DFT results

When BaSn$_3$O$_4$ (P$\bar{6}$2c) is calculated with HSE, the calculated E$_g$ is 2.52 eV. We ran Meep, on r2SCAN+D4 with the gap of HSE06 on 1T-ZrSe$_2$ and found that its WGP ER (λ = 193 nm) is 24.3 dB and its transmission of the wire grid at 193 nm is 30 %.